| Compound | Symmetry | Functional | Result |
|---|---|---|---|
| Li2FeV(PO4)2 | P21/m | r2SCAN+U | Bader volume averaged over Li sites 3.1 Å^3; Bader volume averaged over Fe sites 10.1 Å^3; Bader volume averaged over V sites 10.7 Å^3; Bader volume averaged over P sites 2.8 Å^3; Bader volume averaged over O sites 14.2 Å^3 |
| orthorhombic Y6PdTe2 | Pnma, #62 | r2SCAN+rVV10 | Bader volume averaged over Y sites 22.8 Å^3; Bader volume averaged over Pd sites 37.8 Å^3; Bader volume averaged over Te sites 39.4 Å^3 |
| orthorhombic GeTe2 (germanium ditelluride) | Fdd2, #43 | r2SCAN+rVV10 | Bader volume averaged over Ge sites 19.9 Å^3; Bader volume averaged over Te sites 43.9 Å^3 |
| orthorhombic Mg3Ir2Si3 | Pnma, #62 | DFT-r2SCAN | Bader volume averaged over Mg sites 6.2 Å^3; Bader volume averaged over Ir sites 32.4 Å^3; Bader volume averaged over Si sites 17.5 Å^3 |